First-principles data

compound	space group	system	functional	remark	result
CuNiRu2	P2/m, no. 10	-	WC	-	density of states N(E) averaged over approximately E_F ± 0.4 eV 1.287 states/eV per atom
MgNY3	Pm-3m, no. 221	neutral Y vacancy (VY), 40-atom cell	HSE06	-	density of states N(E) averaged over approximately E_F ± 0.4 eV 0.638 states/eV per atom
La2AuZnSi2	P-6m2	-	HSE06	-	density of states N(E) averaged over approximately E_F ± 0.4 eV 0.544 states/eV per atom
Ru4Sc3V	P4/mmm, no. 123	La at the Sc position (La_Sc) (14-fold site), 1 in 12	r2SCAN	-	density of states N(E) averaged over approximately E_F ± 0.4 eV 0.511 states/eV per atom
Ni2PtSi3	R3m, no. 160	Bi at the Si position (BiSi) (site 1 of 3), 1 in 12	HSE06	-	density of states N(E) averaged over approximately E_F ± 0.4 eV 0.303 states/eV per atom
ordered Zr2Ge0.5Si0.5	P4/mcc, no. 124	neutral Kr interstitial defect (Kr_i), 24-atom cell	r2SCAN+SOC	-	density of states N(E) averaged over approximately E_F ± 0.4 eV 0.490 states/eV per atom
Sb2Sc6Zn	P-62m, no. 189	neutral Sb vacancy (VSb), 27-atom cell	MS-B86bl	-	density of states N(E) averaged over approximately E_F ± 0.4 eV 1.262 states/eV per atom
body-centered cubic molybdenum	-	-	BEEF-vdW	-	density of states N(E) averaged over approximately E_F ± 0.4 eV 0.713 states/eV per atom
Al2Mn	Cmcm, no. 63	Zn at the Al position (ZnAl) (next to 6 Al and 6 Mn), 1 in 24	r2SCAN+rVV10	not the ground state	density of states N(E) averaged over approximately E_F ± 0.4 eV 0.439 states/eV per atom; spin polarisation in the vicinity of the Fermi level -31.27 %; M_tot per cell 29.08 μ_B; largest on-site spin moment 2.830 μ_B
L12 Ir3Ti	-	-	BLYP	-	density of states N(E) averaged over approximately E_F ± 0.4 eV 0.744 states/eV per atom
Ir2NpSi2	P4/nmm, no. 129	-	HSE06	not the ground state	density of states N(E) averaged over approximately E_F ± 0.4 eV 0.498 states/eV per atom; spin polarisation in the vicinity of the Fermi level 20.88 %; largest on-site spin moment 3.629 μ_B
CsCl-type CuPd	-	Sn at the Cu position (SnCu), 1 in 16	r2SCAN	-	density of states N(E) averaged over approximately E_F ± 0.4 eV 0.524 states/eV per atom
CuAl2-type iron digermanide	-	Pb at the Ge position (PbGe), 1 in 16	r2SCAN	-	density of states N(E) averaged over approximately E_F ± 0.4 eV 0.411 states/eV per atom; spin polarisation in the vicinity of the Fermi level -6.77 %; M_tot per cell 14.92 μ_B; largest on-site spin moment 2.188 μ_B
Bi2CoHf4	C2/c, no. 15	Ru at the Co position (RuCo), 1 in 4	vdW-DF2	-	density of states N(E) averaged over approximately E_F ± 0.4 eV 0.783 states/eV per atom
Mg4NiRh	P4/mmm, no. 123	-	rMGGAC	-	density of states N(E) averaged over approximately E_F ± 0.4 eV 0.388 states/eV per atom
C4Hf3Nb	Cmmm, no. 65	-	OFR2	-	density of states N(E) averaged over approximately E_F ± 0.4 eV 0.229 states/eV per atom
Cu8Ni2RhRu	I4/mmm, no. 139	-	r2SCAN	-	density of states N(E) averaged over approximately E_F ± 0.4 eV 0.699 states/eV per atom; spin polarisation in the vicinity of the Fermi level -4.51 %; largest on-site spin moment 1.523 μ_B
Au3Cu2In3Pd	P-62m, no. 189	neutral N interstitial defect (N_i), 27-atom cell	HSE06	-	density of states N(E) averaged over approximately E_F ± 0.4 eV 0.258 states/eV per atom
Al4Zr2C5	R-3m	Cl substituting for C (next to 3 Al and 3 Zr), 1 in 20	PBEsol	-	density of states N(E) averaged over approximately E_F ± 0.4 eV 0.145 states/eV per atom
MoNb3W4	P4/mmm, no. 123	-	r2SCAN	-	density of states N(E) averaged over approximately E_F ± 0.4 eV 0.509 states/eV per atom
MgY2Zn4	C2/m, no. 12	-	r2SCAN	-	density of states N(E) averaged over approximately E_F ± 0.4 eV 0.523 states/eV per atom; G_H 39.48 GPa; E_VRH 99.36 GPa; ν_H 0.258; polycrystalline longitudinal sound velocity 4.683 km s⁻¹; shear sound speed (polycrystalline) 2.673 km s⁻¹
AsN2S2Y6	C2/m, no. 12	Sc at the Y position (ScY) (site 1 of 2), 1 in 24	HSE06	-	density of states N(E) averaged over approximately E_F ± 0.4 eV 0.321 states/eV per atom
AgCu6Pt	P4/mmm, no. 123	Pd at the Ag position (PdAg), 1 in 4	HSEsol	-	density of states N(E) averaged over approximately E_F ± 0.4 eV 0.190 states/eV per atom
AlAu5Mn	P4/mmm, no. 123	Zn at the Mn position (ZnMn), 1 in 4	PBEsol	-	density of states N(E) averaged over approximately E_F ± 0.4 eV 0.361 states/eV per atom; spin polarisation in the vicinity of the Fermi level -5.86 %; M_tot per cell 4.314 μ_B; largest on-site spin moment 4.235 μ_B
Co7Cu4Ni	P3m1, no. 156	Pt at the Co position (PtCo) (site 5 of 7), 14.3% Pt	PBEsol	-	density of states N(E) averaged over approximately E_F ± 0.4 eV 0.869 states/eV per atom; spin polarisation in the vicinity of the Fermi level -49.17 %; M_tot per cell 10.4 μ_B; largest on-site spin moment 1.768 μ_B
ordered Ge3.5Si2.5C	R3m, no. 160	Sn at the Ge position (SnGe) (site 7 of 7), 1 in 21	HSE06	-	density of states N(E) averaged over approximately E_F ± 0.4 eV 0.048 states/eV per atom
MoNbS3Se	P1, no. 1	-	MS-PBEl	-	density of states N(E) averaged over approximately E_F ± 0.4 eV 0.531 states/eV per atom
Al5RuTi	P4/mmm, no. 123	neutral Ru-on-Al antisite (RuAl) (11-fold site), 28-atom cell	PBEsol	-	density of states N(E) averaged over approximately E_F ± 0.4 eV 0.479 states/eV per atom
AuCa2Sr	P4mm, no. 99	neutral Sr-on-Ca antisite (SrCa) (next to 4 Au, 8 Ca and 1 Sr), 32-atom cell	r2SCAN	-	density of states N(E) averaged over approximately E_F ± 0.4 eV 0.819 states/eV per atom
Zr5InPb3	P63/mcm	Ge substituting for In, 1 in 4	r2SCAN	-	density of states N(E) averaged over approximately E_F ± 0.4 eV 0.615 states/eV per atom
hafnium indium carbide	R3m, no. 160	Nb at the Hf position (NbHf) (site 1 of 2), 1 in 14	PBEsol	-	density of states N(E) averaged over approximately E_F ± 0.4 eV 0.324 states/eV per atom
CoIr2Ru	I-4m2, no. 119	-	rev-vdW-DF2	-	density of states N(E) averaged over approximately E_F ± 0.4 eV 1.266 states/eV per atom